DFT results

intermetallic CoAgAl2 [#123]; PET-OMat-S (machine-learned potential); lowest optical phonon at the zone centre (negative if imaginary) 82.07 cm⁻¹
InBN2 [#59]; rev-vdW-DF2; calculated smallest direct gap 0.560 eV